Calculated properties

When MgCo2Mn2O8 in Imm2 is calculated with r2SCAN+U, the formation energy from the elements is -1.79 eV/atom.